Calculations on a nitrogen interstitial defect (N$_{i}$) in dimolybdenum carbide (Mo$_{2}$C) (space group Pbcn) (N pushes one C aside and takes its lattice position, N$_{2}$ atmosphere at 1 bar, barring compound formation) with r²SCAN+rVV10 on rescaled r²SCAN geometries (remark: not checked against measurements; the lowest interstitial has a host atom off its site, which may take a high barrier to reach; in the undisturbed crystal it would dissolve less, bind to vacancies more strongly and perhaps move faster) yield a log10 of the solubility in N atoms per host atom (100 °C) of -11.1, a log10 of the solubility in N atoms per host atom (400 °C) of -8.2 and a log10 of the solubility in N atoms per host atom (800 °C) of -6.7.
With rev-vdW-DF2, we obtain for the band of the bend of OH bonded to two Hf (the 3rd highest in wavenumber of 3 such; 2 modes per cell) at the reacting site after the step N-H* + MoO2Cl2 → N-MoO2Cl* + HCl on aminated monoclinic HfO$_{2}$(001) with 3.8 bridging NH$_{2}$ and 3.8 bridging OH per nm² (cell covering 1.1 square nanometres) (remark: not checked against measurements; the product may have lower forms) an infrared intensity (per cell, field normal to the surface) of 32 km/mol.
Calculations on the reaction AlCl3(g) → AlCl2* + Cl* (dissociative adsorption; AlCl2 goes to the N atom and Cl to the In atom) at two top atoms that face each other across a trough (bare In and bare N) on clean (10-10) face of InN (cell cross-section 1.61 nm² parallel to the surface) with transition-state theory on RPBE//r²SCAN+rVV10 (remark: r2SCAN+rVV10 missed its lab check on barriers) yield a log10 of the rate constant of crossing the barrier in s⁻¹ (from the adsorbed state, 400 °C) of 8.9, a log10 of the rate constant of crossing the barrier in s⁻¹ (from the adsorbed state, 550 °C) of 9.5 and a log10 of the rate constant of crossing the barrier in s⁻¹ (from the adsorbed state, 700 °C) of 9.9.
Calculations on an Al atom (in C2H6Al; bonded to 2 C, and to 2 S of the surface) of the adsorbed product of the step S-H* + AlMe3 → S-AlMe2* + CH4 on Ge(100)-(2×1) with every dimer capped by one SH and one H, the SH groups aligned on one side of the row (areal coverage of 0.78 per square nanometer) with HSE06 ΔSCF on r²SCAN+rVV10 geometries (remark: not checked against measurements; the product may have lower forms) yield a core-level Al 2p3/2 binding-energy shift (relative to Al bonded to 3 C in gaseous AlMe3) of -1.54 eV.
Calculations on C_O accompanied by added H near the interface of an a-SiO$_{2}$ layer on a-InGaZnO$_{4}$ (model #2) (at a depth of 6.6 Å in amorphous InGaZnO$_{4}$ from interface 1) with HSE06 (remark: one site in one model; a metastable level; the glass itself may hold the carrier; the passivant doesn't stay bonded at the defect; this method missed its lab check) yield a transition level above valence band of amorphous InGaZnO4 (0/-1) of 1.66 eV.
Calculations on a manganese dopant on a silicon site (Mn$_{Si}$) in beta-silicon carbide (3C polytype, charge -1, spin 2, about Cs symmetry, nucleus: Mn with 4 C at 2.01 to 2.02 Å, part of the defect and with the most spin) with DD-PBE0 on HSE06 geometries (remark: not checked against measurements) yield a quadrupole coupling eQVzz/h of ⁵⁵Mn of 25.6 MHz.
Calculations on a Si dangling bond (backed by two O and one Si) with Al in place of the Si near the interface of SiO2 on Si(001) (model 2) (at a depth of 0.9 Å in amorphous SiO$_{2}$ from interface 1) with r2SCAN (remark: one site in one model; shallow levels aren't counted; the defect moves or rebonds away from this site; the carrier is trapped on other atoms nearby) yield a stable charge with the Fermi level at the VBM of Si of 0.00 e and a stable charge with the Fermi level at the CBM of Si of -1 e.
Calculations on the reaction TiCpCl3* → TiCl3* + (Cp)* on Si/Ti-terminated Ti5Si3(0001) with rev-vdW-DF2 (remark: the program warned about an electronic state; it probably has a faster way to split; the saddle is mainly another motion than the bond's breaking) yield a Ti-C distance in the transition state (breaking bond) of 2.25 Å, a magnitude of the transition state's imaginary frequency (rigid slab) of 101 cm-1, a net Bader charge on the adsorbate in the transition state of -0.89 e and a zero-point correction to the forward barrier of -0.09 eV.